Al16Os7Hf6 (Fm-3m), (331)-oriented surface; r²SCAN; γ_surf: 2.08 J/m²
Co2FeB (Pnma), (201)-oriented surface; r²SCAN; γ_surf: 2.63 J/m²
C6O3N6 (P21), (11-1)-oriented surface; r²SCAN+rVV10; γ_surf: 0.15 J/m²
chalcopyrite BeSiAs2 (I-42d), (110)-oriented surface; r²SCAN+rVV10; γ_surf: 1.15 J/m²
In5SnSb3Te (C2221), (010) surface; r²SCAN+rVV10; γ_surf: 0.56 J/m²
Sr6ZrO8 (Fm-3m), (111) surface; r²SCAN; γ_surf: 1.23 J/m²
Zn3K2O4 (C2/c), (20-1)-oriented surface; r²SCAN; γ_surf: 0.67 J/m²
NbW2MoB4 (Amm2), (001) surface; r²SCAN; γ_surf: 2.82 J/m²
Zn3Pt4Ca2 (Cmce), (010)-oriented surface; r²SCAN; γ_surf: 1.28 J/m²
RhCr12Ba17S36 (P1), (2-10)-oriented surface; r²SCAN; γ_surf: 0.56 J/m²
Sr3Al3N5 (P-1), (10-1) surface; r²SCAN; γ_surf: 0.94 J/m²
LaIn7Se20 (Cm), (001) surface; r²SCAN+rVV10; γ_surf: 0.24 J/m²